According to rev-vdW-DF2, an ordered monolayer of the carboxylic acid C13H26O2 (R-COOH → RCOO* + ½ H2, R = dodecyl) on bare (110)-oriented niobium surface (5.21 × 10¹⁴ molecules/cm², 2 per cell) (remark: this kind of calculation missed its lab check; such tilts were far too large; a carboxylate has bent over, and binds through its carbon too) has a mean chain tilt from the substrate normal of 30 °.